Computed values

We ran r2SCAN+rVV10 on a film of monoclinic CuAl(001) on rhombohedral NaInS₂(101̄4) and found that its shortest nearest-neighbor distance across the interface is 2.28 Å and its interfacial dipole is 0.824 eV.
When rhombohedral ZrFe₆Ge₄ (R3̄m) is calculated with r2SCAN, the maximum on-site magnetic moment is 2.72 μB, the μ_0M is 0.00 T, the absolute DOS spin polarization at E_F is 0.00 % and the energy advantage of parallel spin alignment over the best alternative arrangement is -14 meV per magnetic atom.
We ran r2SCAN+rVV10 on a film of cubic cobalt aluminate (110) on cubic aluminum arsenide (110) and found that its work of interfacial separation is 1.69 J/m2, its shortest nearest-neighbor distance across the interface is 1.79 Å and its interfacial dipole is -0.492 eV.
When a film of antifluorite dirhodium phosphide (110) on cubic rubidium calcium fluoride (110) is calculated with r2SCAN+rVV10 (remark: this method failed a lab check: work of separation), the work of interfacial separation is 0.545 J/m2.
When a film of pyrite-type palladium diantimonide (111) on rhombohedral RbTmO₂(0001) is calculated with r2SCAN+rVV10 (remark: this method failed a lab check: work of separation), the work of interfacial separation is 0.379 J/m2.
We ran r2SCAN on ZnInAsTe (R3m) and found that its net spin moment is 0.0 μB per atom.
When a film of titanium dioxide (110) (P4₂/mnm) on zinc-blende zinc telluride (110) is calculated with r2SCAN+rVV10, the work of interfacial separation is 0.199 J/m2, the shortest nearest-neighbor distance across the interface is 2.15 Å and the interfacial dipole is -0.300 eV.
When a film of cubic niobium nitride (100) on cubic titanium nitride (100), lattice match 2 is calculated with r2SCAN+rVV10, the work of interfacial separation is 1.14 J/m2, the shortest nearest-neighbor distance across the interface is 2.02 Å and the junction contact potential is 0.370 eV.